thermal ALD of Co on Co(0001) from Co(iPr-amd)2, then CH3CH2OH, doses: 10 Pa for 2 s then 100 Pa for 10 s, with 5 s purges, iPr-amd: N,N'-diisopropylacetamidinate / a mean-field microkinetic model on r2SCAN+rVV10//rev-vdW-DF2 (worse than guessing on published processes) (remark: this model missed its lab check; the precursor already loosens a ligand as it lands; the model has no sink for the precursor's carbon, so any that stays limits growth; the precursor may be bound too weakly, as this method favours another spin; saturation is unsure, as dense layers rebuild the surface; no growth of Co, with solid C favoured; that may be false, as this functional puts deposition too far uphill) / net areal density of Co atoms added per cycle at 100 °C: 0.00 atoms/nm² / net areal density of Co atoms added per cycle at 200 °C: 0.00 atoms/nm² / net areal density of Co atoms added per cycle at 300 °C: 0.00 atoms/nm² / net areal density of Co atoms added per cycle at 400 °C: 0.00 atoms/nm²
reaction ZrCl₄* + AlCl₃* → AlCl₄* + ZrCl₃* on D0₂₃-structured ZrAl₃(110) with Al termination / r2SCAN+rVV10//rev-vdW-DF2 (remark: this method puts whole depositions too far uphill) / ΔrE for separately adsorbed species: 1.01 eV
α-quartz silica (P3₂21), complex formed by a sulfur substitutional on oxygen and a copper interstitial (S_O–Cuᵢ), charge 0, spin 1/2, about C1 symmetry, nucleus: O with 2 Si at 1.62 Å, 3.21 Å from the atom with the most spin / hybrid DFT (HSE06) (remark: this charge is never the stable one) / a_iso(¹⁷O): -8.88 MHz / anisotropic ¹⁷O hyperfine coupling constant b (A∥ = a + 2b): -0.72 MHz / quadrupolar coupling constant χ of oxygen-17: -5.14 MHz / EFG asymmetry parameter η: 0.38 / net unpaired spin inside the atomic Voronoi polyhedron: 0.011 electrons / integrated s spin density inside the atomic PAW sphere: 0.001 electrons
short-circuited Mo(110)/wurtzite Ga₀.₆₇Sc₀.₃₃N(0001)/Mo(110) capacitor, 8 cation planes, ordered alloy with the minority cation along zigzag chains, strained bcc Mo electrodes (film lattice), single ferroelectric domain / RPBE on r2SCAN+rVV10 geometries (remark: the same calculation in r2SCAN+rVV10 missed its lab check; the electrode is strained by up to 5.2%; an interface reacted; includes any change in the interface's bonding) / n-type Schottky barrier for P away from the electrode relative to P toward it: -0.10 eV
NH2NH adsorbed on Ir(111) precovered with 2.9 PF3 per nm², 1.03 nm² cell / RPBE//rev-vdW-DF2 (remark: the same calculation in rev-vdW-DF2 missed its lab check on clean surfaces) / formation energy w.r.t. NH₃(g) + H₂(g): 1.51 eV / ΔΔE_ads vs. clean surface (positive = weaker binding): 0.10 eV
outward diffusion of S at the Si-terminated MnP-type RhSi(011) surface, b < a < c setting, 1.3 S/nm², from the most stable site 2.15–4.3 Å deep to the most stable site within 2.15 Å of the surface / r2SCAN+rVV10 on rescaled rev-vdW-DF2 geometries (remark: not checked against measurements; a whole plane shifted sideways, so it may depend on the slab's size; a lower route may have been missed; the saddle leads to a state with a displaced host atom) / ZPE-uncorrected overall barrier: 1.78 eV
V_O+H complex in a-InNbO with In:Nb = 5:1, EF = EC, 5 sampled sites capable of trapping electrons / HSE06 (relaxed in HSE06) (remark: a learned potential made the glass; not checked against measurements; single trapped electrons weren't searched, and may be lower in hybrids) / proportion of sites with equilibrium charge state +1: 100 %
fluorine substituting for oxygen in amorphous indium gallium zinc oxide (In:Ga:Zn = 1:3:2), average over sites / HSE06 + transition-state theory with r2SCAN prefactors (remark: a learned potential made the glass; not checked against measurements; a lower hop is often missed; one hop doesn't show how mobile it is) / log10 Γ for the lowest-barrier hop of F to another site, Γ in s⁻¹, q = +1, 100 °C: -9.3 / log10 Γ for the lowest-barrier hop of F to another site, Γ in s⁻¹, q = +1, 250 °C: -3.0 / log10 Γ for the lowest-barrier hop of F to another site, Γ in s⁻¹, q = +1, 400 °C: 0.5
c-boron nitride, complex formed by a beryllium substitutional on boron and a boron vacancy (Be_B–V_B), in the lowest-lying minimum on its diffusion path / hybrid DFT (HSE06) (remark: the pair may not be bound; not checked against measurements) / relaxation volume for q = -4, EF at the VBM: 7.3 Å³ / defect relaxation volume in charge state -4 at EF = E_CBM: 5.2 Å³
ruthenium monosilicide (Pm3̄m), under [211] uniaxial tensile stress / DFT (r2SCAN) (remark: this method missed its lab check; in r2SCAN an instability sets in before the peak) / ideal strength in tension (first peak of the true stress vs. strain curve): 23.2 GPa / ideal strength to Young's modulus ratio: 0.096
gaseous CH3C≡CH, name: propyne / binary-encounter-Bethe (BEB) theory on G0W0 levels//ωB97X-D3(BJ) (remark: not checked against measurements) / Maxwellian-averaged ionization rate coefficient at an electron temperature of 2 eV: 1.7e-16 m³/s / Maxwellian-averaged ionization rate coefficient at an electron temperature of 3 eV: 1.5e-15 m³/s / Maxwellian-averaged ionization rate coefficient at an electron temperature of 5 eV: 9.6e-15 m³/s / Maxwellian-averaged ionization rate coefficient at an electron temperature of 10 eV: 5.1e-14 m³/s
ZrSiO4 (I41/amd), F on O's site next to a vacancy of Zr, in its lowest form at each charge / hybrid DFT (HSE06) (remark: not checked against measurements) / minimum principal component of the elastic dipole tensor, charge state -3, Fermi level at the valence band maximum (positive for expansion): 11.1 eV / middle principal elastic dipole moment at charge -3, Fermi level at VBM (sign convention: positive expands the crystal): 13.5 eV / largest principal value of the elastic dipole tensor in charge state -3 with the Fermi level at the VBM (positive for lattice expansion): 22.6 eV